| crystal | system | functional | net spin on the atom (in its Voronoi cell) [electrons] |
|---|---|---|---|
| m-hafnia | Sc on the Hf site next to Ta on the Hf site, charge +1, spin 1/2, about C1 symmetry, nucleus: Hf with 7 O at 2.04 to 2.24 Å, 2.24 Å from the atom with the most spin | r2SCAN on HSE06 geometries | -0.012 |